{"compound": "Sr4LaO(BO3)3", "space_group": "Cm", "method": "r2SCAN shifted to the HSE06 gap", "refractive index at 589 nm (at 20° from c)": 1.71, "refractive index at 589 nm (along b)": 1.72, "refractive index at 589 nm (at 32° from a)": 1.74}
{"compound": "Ca5 Ga2 Pt1", "space_group": "I4/mcm", "method": "r2SCAN", "absorption of a small sphere in water (400 to 700 nm) [μm²/μm³]": 32, "absorption of a small sphere in water (700 to 1350 nm) [μm²/μm³]": 7.3}
{"compound": "MnFe2GeH", "space_group": "P4/mmm", "method": "r2SCAN", "site moments (Mn) [μB]": 2.67, "site moments (Fe) [μB]": 2.33, "site moments (Ge) [μB]": -0.15}
{"compound": "La2 Ni3 Zn2", "space_group": "C2/m", "method": "r2SCAN", "unscreened plasma energy of free electrons [eV]": 3.35, "least unscreened plasma energy over polarisations [eV]": 2.86, "lowest plasmon [eV]": 12.63, "plasmonic quality −ε1/ε2 at 633 nm": 0.11, "sunlight absorbed by an opaque piece [%]": 40, "daylight through a 10 nm film [%]": 21}
{"compound": "Ag1 Au1 Se2", "space_group": "C2/m", "method": "r2SCAN", "nearest neighbours (Au–Se) [Å]": 2.51, "nearest neighbours (Ag–Se) [Å]": 2.56}
{"compound": "Sc3ZnN", "space_group": "R-3c", "method": "r2SCAN", "shear modulus [GPa]": 76.8, "Young's modulus [GPa]": 187, "Poisson ratio": 0.22, "density [g/cm³]": 4.25, "universal anisotropy index": 0.04, "bulk over shear modulus": 1.45}
{"compound": "Bi1 Ca1 Sb1 Zn2", "space_group": "P3m1", "method": "r2SCAN+rVV10", "calculated band gap with spin-orbit coupling [eV]": 0.00}
{"compound": "La3Pd2Cu", "space_group": "P4/mmm", "method": "r2SCAN", "colour CIELAB (L*)": 76, "colour CIELAB (a*)": -4, "colour CIELAB (b*)": 0.00, "colour CIELAB (C*)": 4}
{"compound": "Al2 Cr1 Ni9", "space_group": "P4/mmm", "method": "r2SCAN", "absorption of a small sphere in water (400 to 700 nm) [μm²/μm³]": 13, "absorption of a small sphere in water (700 to 1350 nm) [μm²/μm³]": 2.6}
{"compound": "Ca2Ta2O6F", "space_group": "Fd-3m", "method": "r2SCAN", "mean Bader basin volume (Ca) [Å³]": 11.5, "mean Bader basin volume (Ta) [Å³]": 9.9, "mean Bader basin volume (O) [Å³]": 13.6, "mean Bader basin volume (F) [Å³]": 13.6}
{"compound": "Ni2 Rb1 S3", "space_group": "R-3m", "method": "r2SCAN", "mean Bader basin volume (Rb) [Å³]": 27.9, "mean Bader basin volume (Ni) [Å³]": 11.9, "mean Bader basin volume (S) [Å³]": 25.2}
{"compound": "Bi1 Mo1 Ti4", "space_group": "C2/m", "method": "r2SCAN", "states at Fermi level with spin-orbit coupling [per eV per atom]": 0.54}
{"compound": "Cl5 Cs1 Ti1", "space_group": "Imm2", "method": "HSE06", "calculated least direct gap [eV]": 3.93, "calculated band gap with spin-orbit coupling [eV]": 3.86}
{"compound": "Au4 Mn2 Pt1", "space_group": "C2/m", "method": "r2SCAN", "mean Bader basin volume (Mn) [Å³]": 10.9, "mean Bader basin volume (Pt) [Å³]": 18.6, "mean Bader basin volume (Au) [Å³]": 18.7}
{"compound": "La2NiRh2Si3", "space_group": "Amm2", "method": "r2SCAN", "volume [Å³ per atom]": 18}
{"compound": "HfGeVO6", "space_group": "P42nm", "method": "r2SCAN+U", "bulk modulus [GPa]": 236}